Calculated properties

Formula; Symmetry; Functional; Result
La3Ag7Si4; C2/m; r2SCAN; "Re εr at 633 nm wavelength 0.80; imaginary part of the dielectric function at 633 nm 21"
CsBe2TiF8; P-1, #2; HSE06; computed smallest direct band-gap energy Eg,dir 3.44 eV
ZrTaNi; Fmmm, #69; r2SCAN; volume per atom 16.6 Å3/atom
Sr2CoZrO6; Fm-3m; r2SCAN+U; "average Bader volume of Sr 15.7 Å^3; average Bader volume of Co 6.5 Å^3; average Bader volume of Zr 9.6 Å^3; average Bader volume of O 12.3 Å^3"